First-principles data

According to DFT (r2SCAN), Y12MgNi6 (No. 204) has a mean Bader basin volume (Y) of 21.3 Å³, a mean Bader basin volume (Mg) of 40.2 Å³ and a mean Bader basin volume (Ni) of 26.3 Å³.